Computed values

| Compound | Space group | Case | Theory | Remark | Result |
|---|---|---|---|---|---|
| polar orthorhombic Hf0.5Zr0.5O2 (space group 29) with cation-site Y at 6.25% and compensating O vacancies on 1.56% of the O sublattice | - | (111) growth plane, -2% biaxial strain, disorder represented by a single quasi-random Hf15Zr15Y2O63 supercell | r2SCAN+rVV10 | not checked against measurements | average low-frequency dielectric constant at constant strain 22.0; out-of-plane static dielectric constant at fixed strain 22.7; average ion-clamped dielectric constant ε∞ 4.83; εaa(0) at fixed strain, a being the long axis 19.0; εb at fixed strain (static) 22.8; low-frequency dielectric constant along [001], the polar axis, at constant strain 24.4 |
| Rh6/Cu(100) | - | best structure from the search, no reaction with the substrate | r2SCAN+rVV10 | this method missed its lab check; the program warned about an electronic state | energy cost of splitting off one atom as an isolated adatom 1.45 eV |
| peroxo species hosting self-trapped holes (charge state +2) in the amorphous phase of Ga2O3 | - | on atoms within a few angstroms of one oxygen site at the valence band top, originally bonded to gallium atoms at 1.78, 1.92 and 1.94 Å | HSE06 (relaxed in HSE06) | a learned potential made the glass; not checked against measurements, and a related check on crystals missed; one site in one model; a lower form of another sort isn't counted | effective correlation energy U_eff -1.28 eV |
| amorphous SiO2 with 4.1 OH/nm² | - | gain peak (mostly the rock of CH3 bonded to N; the higher in wavenumber of 2 such) in the infrared difference spectrum (after less before, reacting groups only, field normal to the surface, 20 cm-1 line width) of the step O-H* + SiMe3(NMe2) → O-SiMe2(NMe2)* + CH4, 1.5 nm² per periodic cell | r2SCAN+rVV10 | such values missed their lab check in r2SCAN+rVV10; one small patch, and a learned potential made the glass; noisy force constants; the product may have lower forms | harmonic vibrational frequency 1285 1/cm |
| H-terminated Si(100)-(2×1), one H per dimer atom | - | etch step (*Si)2SiF2 + F(g) → (*Si)SiF3 + *Si• (F• breaking the Si-Si back bond; once the site has reacted with 1 HF), 1.18 nm² slab cell | HSE06-D3(BJ)//r2SCAN+rVV10 with a ωB97M-V cluster correction | not checked against measurements; the path was followed in a higher electronic state | reaction energy referenced to the separated reactants -3.93 eV |
| 4H-SiC | P63mc | F on C's site next to interstitial N, 4H polytype, charge +1, spin 1/2, on the hexagonal site of C, about Cs symmetry, nucleus: Si with 3 C at 1.85 to 1.89 Å and 1 N at 1.86 Å, 1.86 Å from the atom with the most spin, mean of 2 alike | PBEsol on HSE06 geometries | a lower, rearranged state exists; the isotropic part lacks core polarization | ²⁹Si isotropic hyperfine coupling constant -2.46 MHz; ²⁹Si anisotropic HFCC A_aniso (A∥ = A_iso + 2A_aniso) -0.92 MHz |
| a-InGaZnO4 (low density, 4.75 g/cc) | - | O atom (bonded to 3 In and 1 Zn; 3.89 Å from the defect) at an O vacancy holding one H (charge -1; as H on metal; the missing O was bonded to 1 In, 1 Ga and 2 Zn; nearest metals Zn at 1.7 Å, Ga at 2.0 Å, Zn at 2.3 Å, In at 2.5 Å and Zn at 3.2 Å) | r2SCAN | not checked against measurements; a learned potential made the glass; it may ionize in a larger cell; metals trap two of the electrons, and in HSE06 such forms are almost never as stable as charge +1; without the cell's charged background, about 0.2 eV higher per unit of positive charge; with the core hole its sign may differ | initial-state ΔBE(O 1s) vs. the O mean in the defect-free film -0.05 eV; O 1s BE shift (initial state only, same atom, defective minus pristine) -0.04 eV |
| OsO2 + O channel of gas-phase OsO3 dissociation | - | - | PBE0-D3(BJ)//ωB97X-D3(BJ) | not checked against measurements | BDE at 0 K 6.00 eV |